Calculated properties

| Compound | Symmetry | Theory | Remark | Result |
|---|---|---|---|---|
| Y4SnSbTe2 | P2/m | r2SCAN+rVV10 | - | reflectivity (450 nm) 34 %; reflectivity (550 nm) 36 %; reflectivity (633 nm) 36 %; reflectivity (650 nm) 36 % |
| Sr14Al8As3 | R-3 | r2SCAN | - | total magnetic moment per atom 0.1 μ_B/atom |
| Ce2Ir3Si5 | Ibam | r2SCAN | - | total magnetic moment per atom 0.0 μ_B/atom |
| Cs2HgSiTe4 | I-42m | r2SCAN+rVV10 | - | energy separation between the two highest valence bands 0.00 eV |
| K2CrNpTe4 | P2/m | r2SCAN+rVV10 | - | Cr-site Vzz 0.43 ×10²¹ V/m²; η of the EFG at Cr 0.15; modulus of the chromium nuclear quadrupole coupling e²Qq/h 1.56 MHz; highest Cr NQR frequency 0.781 MHz |
| Zr8Bi | I4/mmm | r2SCAN | - | bare Drude plasma energy 2.90 eV; smallest principal value of unscreened ħω_p 2.70 eV; lowest-energy plasmon 16.44 eV; Q_LSP (−ε′/ε″) at 633 nm 0.13; opaque-surface solar absorptance α_sol 38 %; visible light transmittance of a 10 nm film 21 % |
| Dy3S2Cl5 | Pnma | r2SCAN | - | elastic modulus c11 115 GPa; elastic modulus c12 36.2 GPa; elastic modulus c13 47.7 GPa; elastic modulus c22 68.7 GPa; elastic modulus c23 35.3 GPa; elastic modulus c33 88.6 GPa |
| YGa2Sb | P4/mmm | r2SCAN | metallic, and in good metals electrons carry most of the heat | Pugh's ratio B/G 1.93; longitudinal acoustic velocity 4.12 km/s; transverse elastic wave velocity vt 2.28 km/s; Debye sound velocity vD 2.54 km/s; ΘD 270 K; lower limit of lattice thermal conductivity 0.62 W m-1 K-1 |